Calculated properties

Q: What does r²SCAN ΔSCF on r²SCAN+rVV10 geometries give for a surface Rh atom (bonded to 9 Rh, and to Ru of the adsorbate; level with the adsorbate-free surface's top heavy atom; one of 2 alike) beside intact adsorbed Ru(EtCp)2 on bare Rh(111) (coverage 1.01 per nm²) (remark: its lab check passed, but had no case like this; partly dissociated, with a bond stretched by over 18%)?
A: The Rh 3d5/2 core-level binding energy relative to EF (calibrated against one experimental peak) is 306.91 eV, the Rh 3d5/2 CLS relative to the substrate component is -0.31 eV, the Rh 3d5/2 XPS shift due to initial-state effects, measured from the substrate's own peak is -0.37 eV and the final-state component of the Rh 3d5/2 CLS (referenced to the substrate line) is 0.06 eV.